Formula	Case	Method	Remark	Favored defect charge state with the Fermi level at EV of β-Ga2O3 [e]	Stable charge state q for EF at conduction-band minimum of β-Ga2O3 [e]
C on O's site with added H near the interface of amorphous SiO2 on β-Ga2O3(-201)	3.2 Å on the β-Ga2O3 side of interface 1	TASK	one site in one model; shallow levels aren't counted; the passivant doesn't stay bonded at the defect; includes a wider rearrangement of the stack; its depth differs with its charge	7	-1